antipolar Pbca phase of Hf0.5Zr0.5O2 with 6.25% Ti substitution on the cation sublattice, clamped to the polar phase's (001) plane at -2% biaxial strain, in its own lowest orientation, one quasi-random Hf15Zr15Ti2O64 cell
functional: r²SCAN+rVV10
average AIM (Bader) charge of Ti: 2.35 e
average AIM (Bader) charge of Hf: 2.73 e
average AIM (Bader) charge of Zr: 2.69 e
average AIM (Bader) charge of O: -1.34 e

antipolar Pbca phase of ZrO2 with 6.25% Ti substitution on the cation sublattice, clamped to the polar phase's (111) plane at -1% biaxial strain, in its own lowest orientation, one quasi-random Zr30Ti2O64 cell
functional: r²SCAN+rVV10
average AIM (Bader) charge of Ti: 2.36 e
average AIM (Bader) charge of Zr: 2.69 e
average AIM (Bader) charge of O: -1.33 e

Ti-doped m-HfO2 (P21/c), 6.25 cat% Ti, clamped to the polar phase's (001) plane at -3% biaxial strain, in its own lowest orientation, one quasi-random Hf30Ti2O64 cell
functional: r²SCAN+rVV10
average AIM (Bader) charge of Ti: 2.35 e
average AIM (Bader) charge of Hf: 2.71 e
average AIM (Bader) charge of O: -1.34 e